Simulation summary

| formula | symmetry | system | method | remark | result |
|---|---|---|---|---|---|
| (110) surface of GaAs capped with one OH on each top-layer Ga and one H on each top-layer As | - | etch step *Ga + *OH + HCl(g) + H2O(g) → *Ga-Cl + H2O(g) + H2O(g) (HCl turning OH into H2O, with H2O as the proton's relay), 1.35 nm² cell | rev-vdW-DF2//r2SCAN+rVV10 | not checked against measurements; a better way to the gas may need less; a higher saddle may lie on the way; a lower path may exist; the saddle covers only a later part of the step; the saddle may be that of another motion; the surface is metastable, as it has a lower form | overall barrier including desorption (largest rise from any state to a later one) 1.25 eV |
| unsupported 8-cation-layer Hf₀.₅Zr₀.₅O₂ (100) slab cleaved from the tetragonal P42/nmc phase | - | indexed on a 3.6 × 3.6 × 5.2 Å cell, Hf and Zr in alternate planes, at -3% biaxial strain, bare | r2SCAN on r2SCAN+rVV10 geometries | not checked against measurements; the film left that phase as it relaxed, and what it became depends on the search | absolute electrostatic potential energy difference between the vacuum regions on either side of the slab 0.00 eV |
| Nb cluster with 4 atoms on Rh(111) | - | unreacted with the surface | DFT (PBEsol) | the same calculation in r2SCAN+rVV10 missed its lab check | E(heaped or upright) − E(flat-lying) 1.37 eV |
| Si(100)-2×1 surface saturated with H–Si–Si–OH dimers, all oriented the same way within a row | - | C atom (in a molecule with no bond to the surface; bonded to 3 H and C) of intact adsorbed BuNH2, coverage 0.85 per nm² | PBEsol ΔSCF on r2SCAN+rVV10 geometries | the surface is metastable, as it has a lower form | BE(C 1s) relative to E_vac of the surface prior to adsorption (single-line experimental calibration) 289.46 eV |
| amorphous mixed oxide of indium, gallium and zinc in the atomic proportions 1:1:4 | - | O atom (bonded to 1 Ga and 3 Zn; 3.60 Å from the defect) at interstitial H (charge +1; as a hydroxyl; nearest metals Zn at 2.4 Å, Ga at 2.4 Å, Zn at 2.6 Å, In at 2.7 Å and Ga at 3.3 Å) | DFT (r2SCAN) | not checked against measurements; a learned potential made the glass; includes a lasting rearrangement of the glass; without the cell's charged background, about 0.2 eV higher per unit of positive charge; with the core hole its sign may differ | O 1s XPS binding energy shift (initial-state approximation) referenced to the mean of all O sites in the defect-free film 0.27 eV; initial-state chemical shift of the O 1s XPS binding energy from the same atom's defect-free value 0.34 eV |
| hydroxylated hexagonal-phase La₂O₃ (0001) (OH coverage = 10.0 nm⁻²) | - | reaction O-AlCl2* + H2O → O-AlCl(OH)* + HCl (co-reactant's ligand exchange; following O-H* + AlCl3 → O-AlCl2* + HCl; the grafted Al is bonded to one O and one OH of the surface), 1.20 nm² cell | rev-vdW-DF2//r2SCAN+rVV10 | not checked against measurements | pre-reaction adsorption energy, negative when bound -0.77 eV |
| bare AlN(10-10) | - | O atom (in C6O5W; bonded to C; 5.2 Å above the adsorbate-free surface's top heavy atom; one of 2 alike) of reacted W(CO)6 (split into C6O5W (on Al and N) and O (on Al)), coverage 1.08 per nm² | r2SCAN+rVV10 | other products may be lower | O–C bond length 1.14 Å |
| H-covered Ge(001)-2×1 | - | reaction Cl(g) + H* → HCl(g) (abstraction by a radical) at a surface Sn atom next to Ge, 2.56 nm² cell | RPBE//r2SCAN+rVV10 | r2SCAN+rVV10 missed its lab check on barriers; no saddle was found | overall energy barrier including desorption (largest rise from any state to a later one) 0.00 eV |
| clean Ir(111) | - | band of the scissor of CH2 bonded to two C (2 modes per cell) at the reacting site after the step Ru(EtCp)2 → C14H17Ru* + H* (Ru(EtCp)2 dissociates at a C-H bond of an ethyl's CH3), 1.0 nm² cell | r2SCAN+rVV10 | the product may have lower forms | proportion of the band due to the named motion 79 % |
| clean diamond(100)-(2×1) surface with symmetric dimers | - | C atom (in C2H6ClSi; bonded to 3 H and Si; one of 2 alike) of reacted SiMe3Cl (split into C2H6ClSi (on C) and CH3 (on C)), coverage 0.99 per nm² | HSE06 ΔSCF on r2SCAN+rVV10 geometries | its lab check passed, but had no case like this; other products may be lower | BE(C 1s) relative to E_vac of the surface prior to adsorption (single-line experimental calibration) 289.44 eV; C 1s binding energy shift relative to the substrate peak -1.56 eV |
| the reaction SiBr2Cl* → SiBrCl* + Br* on Mo/Si-terminated tetragonal MoSi2(110) | - | - | RPBE//rev-vdW-DF2 | - | barrier height from the adsorbed reactant to the transition state 0.08 eV |
| organosilicate glass (SiCOH) with one methyl group to three Si (modelled as Si30C10O55H30) | - | reaction Si-O + CH3OH → Si-OCH3 + H-O of one molecule with one Si-O bond, at one 1.64 Å bond picked as typical, with the attacked Si bonded to 3 O and 1 C, and the leaving O to 2 Si at an angle of 132° to the bond, at the transition state | r2SCAN+rVV10 | the glass is a bond-switching model | partial charge of the attacked silicon from Bader analysis 3.16 e; AIM charge on the departing oxygen atom -1.55 e; QTAIM charge of the molecule's O atom -1.34 e; q_Bader(transferred H) 0.66 e |
| hydroxylated α-cristobalite SiO₂(101) with 4.9 single silanols per nm² | - | reaction O-Fe(C5H5)* + N2H4 → O-Fe(NHNH2)* + CpH (co-reactant's ligand exchange; following O-H* + FeCp2 → O-Fe(C5H5)* + CpH; the grafted Fe is bonded to one O and one OH of the surface), 1.63 nm² cell | transition-state theory on HSE06-D3(BJ)//r2SCAN+rVV10 | r2SCAN+rVV10 missed its lab check on barriers; a lower path may exist; the products lie above the transition state | log10(k/s⁻¹) from the adsorbed state at 400 °C 2.2 |
| zincblende zinc(II) sulfide | No. 216 | Va_{S}–Va_{Zn}, charge 0, atom: Zn with 4 S at 2.27 to 2.38 Å, 3.7 Å from the defect | HSE06 ΔSCF on r2SCAN geometries | such values missed their lab check, which had only other elements | Zn 2p BE shift vs. pristine crystal -0.40 eV |
| amorphous mixed oxide of indium, gallium and zinc in the atomic proportions 2:1:2 | - | O atom (bonded to 1 In, 1 Ga and 1 Zn; 2.54 Å from the defect) at interstitial H (charge +1; as a hydroxyl; nearest metals Zn at 2.5 Å, Zn at 2.5 Å, Ga at 2.5 Å, In at 2.7 Å and In at 3.2 Å) | HSE06 on r2SCAN geometries | such values missed their lab check; a learned potential made the glass | ¹⁷O NMR quadrupolar coupling parameter C_Q 6.54 MHz |
| AlI₃* → AlI₂* + I* on a NiAl(110) slab (Al/Ni-terminated) with a preadsorbed EtCp coverage of 3.0 nm⁻² | - | 1.64 nm² cell | harmonic transition-state theory on RPBE//rev-vdW-DF2 | the saddle has no imaginary mode on a rigid slab; any barrier to entering the layer is left out; may be too fast, as any rise to the separated fragments isn't counted | log₁₀ of the reaction probability per gas-surface collision at 300 °C, without blocking by the layer -15.6 |